DFT results

## the reaction (CH3)3CNH2* → CH3C(CH2)(CH3)NH2* + H* on Ru(0001) precovered with 7.9 CO per nm², 1.02 nm² cell
r2SCAN+rVV10//rev-vdW-DF2 results
remark: the same calculation in rev-vdW-DF2 missed its lab check on clean surfaces' barriers
energy barrier for the surface reaction from the adsorbed initial state: 0.69 eV
change in transition-state energy from the clean surface, with both energies relative to the gas: -0.39 eV